PW91 predicts that hcp platinum [P6_3/mmc, no. 194] has a density of states within about 0.2 eV of the Fermi energy of 1.986 states/eV per atom and a ⟨v_F⟩ of 3.569 10⁵ m/s.
DFT (PBE) predicts that AuB2C2Li [P-3m1, no. 164] has a density of states within about 0.2 eV of the Fermi energy of 0.251 states/eV per atom.
r2SCAN meta-GGA predicts that C4Hf2NbTi [C2/m, no. 12] ((100) biaxial strain, ε_∥ = +1.6%, ε_⊥ = 0) has a density of states within about 0.2 eV of the Fermi energy of 0.218 states/eV per atom, a ΔE vs. the undeformed cell of 11.83 meV/atom and a mean biaxial stress (tension positive) of 9.866 GPa.
DFT (PBEsol) predicts that HgTe2Zn [P4/mmm, no. 123] has a density of states within about 0.2 eV of the Fermi energy of 0.413 states/eV per atom and a ⟨v_F⟩ of 8.495 10⁵ m/s.
DFT (PBE) gives AlInNSb [R3m, no. 160] (ε_[1-100] = -2.25%, uniaxial) a density of states within about 0.2 eV of the Fermi energy of 0.241 states/eV per atom and a longitudinal stress in uniaxial tension (+) or compression (−) of -0.961 GPa.
DFT-LDA gives Bi2PbSi [R3m, no. 160] (same cell size and shape as PbSiSb2) a density of states within about 0.2 eV of the Fermi energy of 0.428 states/eV per atom and a ⟨v_F⟩ of 6.274 10⁵ m/s.
WC gives AgPt [P-6m2, no. 187] (ε_[0001] = +0.75%, uniaxial) a density of states within about 0.2 eV of the Fermi energy of 0.398 states/eV per atom, a ⟨v_F⟩ of 8.634 10⁵ m/s, a ΔE vs. the undeformed cell of 0.429 meV/atom and a longitudinal stress in uniaxial tension (+) or compression (−) of 1.665 GPa.
LAK predicts that rutile niobium dioxide has a density of states within about 0.2 eV of the Fermi energy of 0.453 states/eV per atom.